Simulation summary

r²SCAN+U predicts that V<sub>4</sub>O<sub>7</sub> (No. 2) has a rigidity modulus of 92 GPa and a Young modulus of 243 GPa.

G0W0 with spin-orbit coupling predicts that Ca3Zr2O7 (Cmcm) has a calculated bandgap of 5.76 eV.